Computed values

formula & theory & relative energy (quartz form = 0) [kJ/mol per T] \\
\hline
SiO2 cancrinite framework at a temperature of 345 K and a pressure of 1 bar & PBE-D3(BJ) & 10.4 \\